First-principles data

1. GaAs [F-43m, cubic], S on As's site at the coherent twin boundary on (111), rotation twin, charge state +1, relative to the same bulk site on the lower-energy side of the polar boundary: HSE06 on r²SCAN geometries (VASP) (remark: not checked against measurements; uncertain by about 0.005 eV from the potential step across the fault) site energy (1.2 Å from the fault's middle towards the cation face, in hexagonal stacking) -0.018 eV, site energy (2.1 Å from the fault's middle towards the anion face, in cubic stacking) -0.002 eV
2. Ge [P63/mmc, hexagonal], interstitial Na at the I3 (T2) stacking fault on (0001), +1 charge state, referenced to its preferred site in the bulk: r²SCAN (VASP) (remark: not checked against measurements) site energy (0.0 Å from the fault's middle, beside 6 Ge) 0.016 eV, site energy (2.9 Å from the fault's middle, beside 4 Ge) 0.529 eV, site energy (3.7 Å from the fault's middle, beside 4 Ge) 0.529 eV
3. SiC [P63mc, hexagonal], V on Si's site at the stacking fault (4,1) on (0001), 4H, Zhdanov sequence running toward the Si face, q = +1, with respect to the same defect at the bulk cubic site on the polar fault's low-energy side: r²SCAN (VASP) (remark: not checked against measurements; uncertain by about 0.005 eV from the potential step across the fault) site energy (0.3 Å from the fault's middle towards the cation face, in cubic stacking) 0.085 eV, site energy (2.2 Å from the fault's middle towards the anion face, in cubic stacking) 0.036 eV, site energy (2.8 Å from the fault's middle towards the cation face, in hexagonal stacking) 0.114 eV, site energy (4.7 Å from the fault's middle towards the anion face, in cubic stacking) 0.002 eV, site energy (10.4 Å from the fault's middle towards the cation face, in hexagonal stacking) 0.082 eV
4. GaP [F-43m, cubic], interstitial Cu at the antiphase boundary on (110), with a lateral rigid-body translation from the ideal structure, +1 charge state, with respect to its preferred site in the bulk: PBEsol on rescaled r²SCAN geometries (VASP) (remark: not checked against measurements) site energy (1.6 Å from the fault's middle, beside 3 P and 2 Ga) 0.029 eV, site energy (4.9 Å from the fault's middle, beside 4 P) -0.023 eV